Calculated properties

DFT-r2SCAN predicts that La2Ir4ZnSb3 [P-4m2, no. 115] has a volume-normalized absorption cross section of a small nanosphere in water (400–700 nm) of 15 μm²/μm³ and a volume-normalized absorption cross section of a small nanosphere in water (700–1350 nm) of 6.1 μm²/μm³.